Calculated properties

In4AlN2Sb3 [R3m] | PET-OMat-S (machine-learned potential) | average volume per atom 26.0 Å3/atom
SrV$_2$O$_6$ [C2/m, No. 12] | AM05 (remark: doubtful) | CBM effective mass 2.15 m_e
Ni$_2$CuIn [P4/mmm, No. 123] | DFT (PBEsol) | room-temperature resistivity 7.4 uOhm cm
TiAuAl [I4mm, No. 107] | DFT (r2SCAN) | density 9.309 g/cm^3 | average nearest-neighbor distance ⟨d$_{NN}$⟩ 2.747 Å | a-axis lattice constant 2.941 Å | unit cell dimension c 11.21 Å | ⟨d⟩ from the Ti site to its 12 NNs 2.865 Å
Zn$_4$Si [I-42m, No. 121], on the lattice of Au4Si | DFT (PBEsol) | lowest zone-center optical phonon frequency (negative if imaginary) -45.79 cm-1
Rb$_3$KPo$_2$ [P-4m2, No. 115] | DFT (r2SCAN) | average high-frequency dielectric constant 3.516 | mean long-wavelength refractive index 1.875
SiSnGe$_2$O$_8$ [Imm2, No. 44] | optB88-vdW (remark: doubtful: it includes the strain energy of another functional's geometry) | formation energy from the elements -2.04 eV per atom
Sc$_2$AgZn [Cmcm, No. 63] | DFT (PBEsol) | calculated bandgap energy 0.00 eV
Th3P4-type Ti$_3$N$_4$ [I-43d, No. 220] | mBJ | CBM effective mass 0.50 m_e
RbScZnBr$_6$ [P312, No. 149] | HSE06+BSE | exciton binding energy (lowest direct state) 1.294 eV | energy of the lowest optically active exciton 2.993 eV | n at 589 nm including e–h interaction 2.025
Li2In [Cmcm] | hybrid DFT (HSE06) | average volume per atom 18.5 Å3/atom
Sc$_2$PO [R-3m, No. 166] | DFT-LDA | in-plane ρ$_0$ × λ (⊥ c) 13.87 10⁻¹⁶ Ω m² | ρλ along the c-axis 11.09 10⁻¹⁶ Ω m²
Ga$_2$PBi [I-42d, No. 122] | PET-OMAD-S (machine-learned potential) | average lattice thermal conductivity at room temperature 7.952 W m-1 K-1 | in-plane (⊥ c) lattice thermal conductivity at room temperature 8.330 W m-1 K-1 | κ$_{ph}$ ∥ c at room temperature 7.195 W m-1 K-1 | directionally averaged lattice thermal conductivity at room temperature without isotope scattering 8.016 W m-1 K-1
orthorhombic perovskite KNbO$_3$, -1.6% biaxial strain in the (010) plane | optB88-vdW | E$_{strained}$ − E$_{unstrained}$ 7.052 meV/atom | avg. in-plane stress (+ = tension) -5.406 GPa
Cs$_2$VI$_3$F [Immm, No. 71], +1% uniaxial strain along [010] | MS1 | magnetic moment 0.43 Bohr magnetons per atom
SeOF$_2$ [Pca2$_1$, No. 29], at 4 GPa | PET-OMAD-S+D3(BJ) (machine-learned potential) | lowest zone-center optical phonon frequency (negative if imaginary) 45.13 cm-1